Calculated properties

Within transition-state theory on RPBE-D3(0) on r²SCAN+rVV10 geometries, an isolated HCl molecule on unsupported graphene with a V6 pore (one hexagon removed) lined by 6 O atoms in place of C (remark: not checked against measurements; rough, by a factor of ten or more; no tunnelling) is found to have a log10 of the rate of crossing the barrier through the sheet in s⁻¹ (per opening, from the gas at 1 bar, 25 °C) of -9.0 and a log10 of the rate of crossing the barrier through the sheet in s⁻¹ (per opening, from the gas at 1 bar, 400 °C) of -1.2.